DFT results

Q: What does HSE06+D3 give for Cs2AlAsS (C2/m)?
A: The magnetic moment per atom is 0.00 μB per atom.

Task: estimate the the study of a defect in HSE06 (with r2SCAN+rVV10's lattice and size correction) result for a Be-for-Al substitution in ZnAl6As4Se4 (Pm).
Answer: depth of the defect donor level from the conduction band edge (HSE06 hybrid functional) 2.07 eV, HSE06 acceptor ionisation energy of the defect, measured from the top of the valence band 0.43 eV and deepest defect transition level measured from the nearer of the VBM and CBM (HSE06) 0.43 eV

Q: What does GGA-PBEsol give for UBC (Cmcm)?
A: The enthalpy of formation is -0.44 eV per atom.

Q: What does r2SCAN+rVV10 give for the (113) surface of BaSrBiInSeS4 (Cmc21)?
A: The surface formation energy is 0.63 J/m^2.

Q: What does r2SCAN+rVV10 give for CaIn2S4 (Cccm)?
A: The density ρ is 3.94 g/cm³ and the cohesive energy (E_coh) is 4.05 eV per atom.
Measurements on CaIn2S4 (spinel, Fd-3m) find a density of 4.1 g/cm³.

Task: estimate the r²SCAN result for the (110) surface of CaMgAlPN4 (I-4) (remark: may be polar).
Answer: surface formation energy 2.20 J/m^2

Q: What does RPBE give for a (110) slab of Ce3Ni3Sb4 (I-43d)?
A: The RPBE-calculated carbon adsorption energy ΔE_C* is 3.10 eV.

Q: What does the study of doping limits (r2SCAN, against HSE06's band edges) give for K2NaAs (P63/mmc)?
A: The p-type doping limit above the VBM is -0.32 eV and the CBM energy minus n-type Fermi-level pinning energy is -0.80 eV.

Task: estimate the r²SCAN result for Si27O52 (C2).
Answer: magnetic moment per atom 0.00 μB per atom

Task: estimate the r²SCAN result for Cu2Ta4O11 (P2_1/c).
Answer: cell volume per atom 12.2 Å^3/atom

Task: estimate the r²SCAN result for the (100) surface of BaSr3Ge2 (P21/m) (remark: on (100), N next to Ba and Sr, H to Ba, Ge and Sr).
Answer: DFT-r2SCAN reaction barrier for NH3 dissociation from the adsorbed molecular precursor 0.53 eV and r2SCAN transition-state energy for NH3 dissociation -0.14 eV

Task: estimate the r²SCAN result for NiPt2PbSb2 (P6_3/mmc).
Answer: K0 123 GPa

Q: What does HSE give for BaZn2O3 (Immm)?
A: The theoretical minimum vertical gap between the valence and conduction bands is 3.72 eV.

Q: What does r²SCAN give for Ta3InC2 (P6_3/mmc)?
A: The enthalpy of formation is -0.57 eV per atom.

Task: estimate the HSE result for Gd12Mg3Al10Si6O48 (R-3).
Answer: theoretical energy band gap 5.66 eV

Q: What does r²SCAN give for BeSiN2 (I-42d)?
A: The density ρ is 3.13 g/cm³ and the cohesive energy (E_coh) is 5.88 eV per atom.
When BeSiN2 (wurtzite, P63mc) is measured, the density is 3.24 g/cm³ (calculated from lattice parameters, X-ray).

Task: estimate the r2SCAN+rVV10 result for HgCd3Te4 (Amm2).
Answer: density ρ 5.96 g/cm³, energy above the convex hull of competing phases 59 meV/atom and cohesive energy (E_coh) 2.21 eV per atom

Q: What does r2SCAN+rVV10 give for the (511) surface of CuAl3PN5 (C2221) (remark: may be polar)?
A: The surface formation energy is 2.84 J/m^2.

Q: What does optB86b-vdW give for PbCdBr4 (I41/a)?
A: The magnetic moment per atom is 0.00 μB per atom.

Task: estimate the r²SCAN result for a neutral missing O atom in layered LiCrO2 (O-rich).
Answer: E_f 5.40 eV

Task: estimate the r2SCANh result for In16Mo7SeO48 (Cmmm).
Answer: theoretical energy band gap 2.15 eV

Q: What does r²SCAN give for a (100) slab of Ca5YGe3 (Pnma)?
A: The workfunction is 2.44 eV.

Task: estimate the r²SCAN result for AlTiO3 (P-1).
Answer: cell volume per atom 9.5 Å^3/atom

Task: estimate the HSE result for BeB2O4 (I-42d).
Answer: theoretical minimum vertical gap between the valence and conduction bands 9.88 eV